Computed values

[rev-vdW-DF2] Si(100)-(2×1), with one NH2 and one H on each dimer, and every NH2 on the same side of the row, band of the antisymmetric Hf-N stretch of N bonded to two C and Hf (mixed with the rock of CH3 bonded to C; rock of CH3 bonded to N; one mode per cell) at the reacting site after the step N-H* + Hf(NEtMe)4 → N-Hf(NEtMe)3* + HNEtMe, 1.2 nm² cell (remark: not checked against measurements; the product may have lower forms): infrared intensity I⊥ (per cell, field perpendicular to the surface plane) = 3.8 km/mol
[rev-vdW-DF2] bare Ir(111), band of the symmetric Mo-F stretch of F bonded to Mo (one mode per cell) at the reacting site after the step MoF6 → MoF5* + F*, 1.0 nm² cell (remark: the product may have lower forms): average interatomic distance in the bonds that stretch = 1.851 Å
[ωB97M-V with measured sublimation enthalpies and rev-vdW-DF2's formation energy of the solid] the reaction Cu(acac)2(g) + 3 Al(C2H5)3(g) → CuAl(s) + 2 Al(C2H5)2(acac)(g) + 5 C2H4(g) + 5/2 H2(g), acac: acetylacetonate (remark: this method missed its lab check): ΔH(298 K) of reaction = -1.49 eV
[r2SCAN ΔSCF] monoclinic HfO2 (P21/c), Hf-site Cd, charge 0, atom: O with 1 O at 1.49 Å and 2 Hf at 2.11 to 2.28 Å, 3.0 Å from the defect (remark: such values missed their lab check): initial-state contribution to the O 1s core-level shift relative to the same site in the perfect crystal = 2.78 eV
[r2SCAN] SiC (P63mc), Ta on Si's site at the Si core of the Frank partial of vacancy type, 4H polytype, Burgers vector 1/4[0001], line along ⟨11-20⟩, fault plane (0001), lowest core structure found, one defect per 12.3 Å of line: nearest-neighbour distance of Ta in the bulk, charge state +1 = 2.02 Å, Lowdin charge of Ta, bulk defect in charge state +1 = 1.27 e
[HSE06] w-AlN, B–Ca complex (B_Al–Ca_Al), charge +1, spin 1, about C1 symmetry, nucleus: B with 3 N at 1.45 to 1.54 Å, part of the defect, 2.82 Å from the atom with the most spin (remark: in a test radical the isotropic part was over 25% off the all-electron value): isotropic component of the boron-11 hyperfine interaction = 0.36 MHz, A_dip(¹¹B) (A∥ = A_iso + 2A_dip) = 0.35 MHz
[r2SCAN] amorphous Ga-Zn-O with Ga:Zn = 1:1, Ga atom (bonded to 4 O; 3.16 Å from the defect) at an O vacancy holding one H (charge +1; as H on metal; the missing O was bonded to 2 Ga and 1 Zn; nearest metals Ga at 1.5 Å, Ga at 2.1 Å, Zn at 2.3 Å, Ga at 3.3 Å and Ga at 3.4 Å) (remark: such values missed their lab check; a learned potential made the glass): C_Q (e²qQ/h) of ⁷¹Ga = 16.3 MHz, EFG asymmetry parameter η = 0.39
[PBEsol] cubic Al3Sc (Pm-3m), random substitution of scandium by titanium, concentration 48% on the scandium sublattice, 12.0 per 100 sites overall: atomic RMSD from ideal lattice sites = 0.04 Å, ε₁,max over all cells, relative to the perfect crystal at equal volume, ±2 points = 0.2 %
[r2SCAN] Ga2O3 (R-3c), corundum-type structure, in tension along [0001], other stresses relaxed (remark: past the first instability in r2SCAN): strain perpendicular to both the pulling direction and [2-1-10] at 12.5% axial extension = -2.3 %, strain perpendicular to both the pulling direction and [2-1-10] at 15% axial extension = -2.6 %, strain perpendicular to both the pulling direction and [2-1-10] at 17.5% axial extension = -2.8 %, strain perpendicular to both the pulling direction and [2-1-10] at 20% axial extension = -2.6 %, strain perpendicular to both the pulling direction and [2-1-10] at 21.2% axial extension = -2.6 %, strain perpendicular to both the pulling direction and [2-1-10] at 22.5% axial extension = -2.1 %
[RPBE//rev-vdW-DF2] the reaction 1/2 [NiCl2]2(g) + 2/3 SiH3CH3(g) → Ni(s) + 2/3 SiCl3CH3(g) + H2(g) (remark: this method missed its lab check, putting depositions too far uphill): reaction energy without zero-point or thermal corrections = -2.15 eV, ΔG_rxn (200 °C, each gas at 1 bar) = -2.19 eV, ΔG_rxn (300 °C, each gas at 1 bar) = -2.19 eV, ΔG_rxn (400 °C, each gas at 1 bar) = -2.20 eV
[rev-vdW-DF2] AlH(CH3) adsorbate on the Al termination of RuAl(100) with an existing CO adlayer (11.2 CO nm⁻²), surface cell area 1.07 nm² (remark: this method missed its lab check on clean surfaces; the layer rearranges into a higher form than its reference, and a lower one may exist; an adsorbed state may be short-lived): reaction energy for formation from Al(s) and CH4(g) = 0.85 eV
[r2SCAN+rVV10 with HSE06 band edges] galena (PbS) (Fm-3m), Sb on Pb's site, with the pure elements as reservoirs (remark: not checked against measurements): defect formation enthalpy with the Fermi energy at midgap = 1.10 eV, defect charge state q (EF at midgap) = 1 e
[PBEsol (partly with r2SCAN force constants) + T-matrix] corundum (Al2O3), Al-site Pb, charge state +1 (remark: not checked against measurements; the defect's scattering is probably a little low; a charged defect's resonance can depend on the cell's size): lowest resonant phonon-scattering frequency, sharp or broad, from the scattering phase shifts = 3.1 THz
[optB88-vdW//rev-vdW-DF2] CH3CH2I* dissociation to CH2CH2I* + H* on CH2CHCH2/Rh(111) with 3.0 CH2CHCH2 species/nm², surface cell area 1.01 nm² (remark: the same calculation in rev-vdW-DF2 missed its lab check on clean surfaces' barriers; the layer rearranges into a higher form than its reference, and a lower one may exist; an adsorbed state may be short-lived): Ea of the reverse step, with the products adsorbed apart as the reference = 0.70 eV
[r2SCAN] cubic Ta (Im-3m), Li diffusing by the vacancy mechanism, on the Ta sublattice, in a pair with one Ta vacancy: Bader charge of Li in the lowest-energy configuration = 0.82 e, magnetic moment of Li in the lowest-energy state = 0 Bohr magnetons, defect-induced volume change upon relaxation, lowest-energy state = -11.3 Å3, d_min(Li-Ta) in the lowest-energy configuration = 2.82 Å
[HSE06] interstitial Ge near the interface of HfO2/SiO2 on Si0.75Ge0.25(001) strained to Si, 2.3 Å into the amorphous SiO2 from interface 4, the lower (001) face of Si0.75Ge0.25 against SiO2, bonded to 3 O at charge +2, bonded to 1 H + 1 O + 1 Si at charge 0 (remark: one site in one model; shallow levels aren't counted; the defect moves or rebonds away from this site): stable charge state across the Si0.75Ge0.25 band gap = 0.00 e
[B3LYP-D4/C-PCM] aqueous-phase intermediate of Ge-Si bond breaking in cluster Ge(SiH3)(OH)2-SiH3 (SiGe model) by H2O, 2 further explicit waters, in pure water, direct path with no adduct; at this point: with the bond broken and a new group on the center: interatomic distance r(Ge-Si) for the bond to the departing group = 4.118 Å
[DD-PBE0] F_O in amorphous In-Zn oxide (In:Zn = 1:1) (remark: a learned potential made the glass; not checked against measurements; the sites that gave a value needn't be typical; some of the neutral vacancies are shallow in r2SCAN, and may ionise in a larger cell): standard deviation over sites of the Fermi level, counted upwards from the conduction band minimum, at which the ion takes two electrons and parts into a neutral O vacancy and a distant ion (charge +1) = 0.24 eV
[HSE06] interstitial H atom in the vicinity of the a-Al2O3/a-Si3N4 interface, site in a-Si3N4 at 4.0 Å from interface no. 2, coordinated by 1 N in the +1 state and by 1 N in the -1 state (remark: one site in one model; the H stays a proton, with its electrons on the stack's own atoms; this method missed its lab check): effective correlation energy U_eff at charge state 0 = -4.76 eV
[ωB97M-V/SMD//B3LYP-D4] transition state 3 along the aqueous-phase H2O2 oxidation pathway of the Ga-As bond in cluster Ga(OH)2(H2O)-AsH2, representing GaAs, 4 further explicit waters, etchant at 1 mol/L, multistep oxidation; at this point: Ga-O forms and Ga-As breaks: Wiberg bond index (WBI) for the incipient Ga–O bond = 0.13
[HSE06] cubic In2O3, Ga–F complex (Ga_In–F_i), energetically preferred configuration in each charge state (remark: the supercell may bias an open shell's anisotropy; not checked against measurements): min. slope of formation energy vs. (001) biaxial tensile strain across orientational variants of the defect, charge 0 = -22 meV/%, max. slope of formation energy vs. (001) biaxial tensile strain across orientational variants of the defect, charge 0 = 18 meV/%, minimum ∂E_form/∂ε over orientations, uniaxial tension along [110] with lateral relaxation, charge state 0 = -56 meV/%, maximum ∂E_form/∂ε over orientations, uniaxial tension along [110] with lateral relaxation, charge state 0 = 41 meV/%
[RPBE//r2SCAN+rVV10] α-AlF3(01-12) at the hexacoordinated surface site, ligand transfer F* + AlCl(CH3)2 → CH3* + AlFCl(CH3), which hands CH3 to a top Al atom (originally bonded to 6 F; already with 1 CH3 in place of as many F), 1.92 nm² surface cell (remark: not checked against measurements): ΔE_ads before reaction (negative if bound) = -0.89 eV, reaction energy from the separated reactants to the adsorbed products, before desorption = 0.73 eV, ΔE (separated reactants → separated products, most stable surface structure found) = 0.96 eV
[DD-RSH-CAM] yttrium aluminum garnet (Al5O12Y3), Y-site Nb (remark: the carriers may be the host's own; a charge may not be stable): lowest stable defect charge state = -1 e
[ωB97M-V/SMD//B3LYP-D4] aqueous H3PO4 cleavage of the B-N bond of the B(NH2)(OH)-NHB(NH2)2 cluster, a model of boron nitride, 3 additional explicit H₂O, etchant at 1 mol L⁻¹, associative reaction path (remark: this method missed its lab check): ΔEel(separated reactants → product complex) = -139.8 kJ/mol